{"compound": "rhombohedral NiCr3(SO4)6", "space_group": "No. 146", "system": "absolute temperature 300 K", "method": "r2SCAN+U", "lattice thermal conductivity within one 100 nm grain (a) [W/(m K)]": 1.3, "lattice thermal conductivity within one 100 nm grain (b) [W/(m K)]": 1.3, "lattice thermal conductivity within one 100 nm grain (c) [W/(m K)]": 1.4}
{"compound": "tetragonal CuIn5Se4S4", "space_group": "No. 111", "method": "GW (G0W0@r2SCAN)", "computed band gap [eV]": 1.29, "expt.": "CuIn5Se4S4 (phase not stated): band gap 1.3 eV (film, spray-pyrolysed)"}
{"compound": "icosahedral boron arsenide (B6As)", "system": "V_{As}", "method": "DD-RSH-CAM", "transition level above valence band (+1/0) [eV]": 1.67, "transition level below conduction band (+1/0) [eV]": 1.87, "transition level above valence band (0/-1) [eV]": 2.72, "transition level below conduction band (0/-1) [eV]": 0.82, "transition level above valence band (-1/-2) [eV]": 3.15, "transition level below conduction band (-1/-2) [eV]": 0.39}
{"compound": "orthorhombic BaAuIn4", "space_group": "No. 63", "method": "r²SCAN", "field gradient Vzz (Au) [×10²¹ V/m²]": -1.86, "field gradient's asymmetry (Au)": 0.84}